Calculated properties

Within HSE06, the complex formed by substitutional titanium on the hafnium site and an interstitial nitrogen atom in m-hafnium dioxide (charge 0, spin 1/2, about C1 symmetry, nucleus: Hf with 7 O at 2.05 to 2.54 Å and 1 N at 2.45 Å, 2.45 Å from the atom with the most spin) (remark: hardly checked against measurements for such a metal; this charge is never the stable one; the isotropic part lacks core polarization) is found to have a principal ¹⁷⁷Hf hyperfine value (smallest in size) of 2.20 MHz, a principal ¹⁷⁷Hf hyperfine value (middle in size) of 3.11 MHz and a principal ¹⁷⁷Hf hyperfine value (largest in size) of 9.46 MHz.